Computed values

[HSE] Ta3MnS8 in R-3m: magnetization M = 0.4 μB per atom
[PBEsol+D3(BJ)] Rb2K2SeS in Pmn21: theoretical energy band gap = 2.0 eV
[EAM (force field)] Pt5Ag4 in I4/mmm: highest Gamma-point phonon wavenumber of the calculated cell = 193.2 1/cm
[GGA-PBEsol] LiMg in P-6m2 (remark: doubtful): bulk resistivity at room temperature = 10 uOhm cm
[GGA-PBEsol] TiIrZnAl in F-43m: volume = 14 A^3/atom
[PET-OMat-S (machine-learned potential)] Zr2AuAg in Cmmm: lowest ω_opt(Γ) (< 0 if imaginary) = 73.91 1/cm
[GGA-PBEsol] Zr3TiNb2N6 in C2/m: formation energy per atom = -1.6 eV per atom
[r2SCAN-L] Sr2FeO3 in Immm: volume = 15 A^3/atom
[BEEF-vdW] AlFBrI in R3m: volume = 24 A^3/atom
[HSE] Mg2SnPbPAs3 in P1: theoretical direct gap Eg,dir = 0.949 eV
[optB88-vdW] Si4GeC3 in P-43m, (001) plane strained biaxially by +1.6%: lowest ω_opt(Γ) (< 0 if imaginary) = 216.2 1/cm
[GGA-PBEsol] SrGaInS4 in P4/nbm: conduction-band effective mass = 0.41 mₑ